First-principles data

formula; case; theory; remark; log₁₀ of the equilibrium fractional surface coverage of the undissociated molecule at 250 °C, reactions excluded
methyl-functionalized amorphous SiO2 (model of SiOCH) with 2.8 Si-CH3/nm² and 1.4 OH/nm²; "bis(ethylcyclopentadienyl)ruthenium adsorbed on a full inhibitor layer of hexamethyldisilazane (bound by SiMe3(NHSiMe3) + H* → SiC3H9* + SiC3H11N; 0.7 per nm²), lateral cell area 1.45 nm², under 10 Pa of gas"; transition-state theory on ωB97M-V//r2SCAN+rVV10; "not checked against measurements; one patch of a glass that a learned potential made; the slab may have a lower form; with estimated vibrations"; -7.2